First-principles data

Al1 Ge5 (No. 63), no spin by DFT-r2SCAN → volume per atom 22.0 Å³ per atom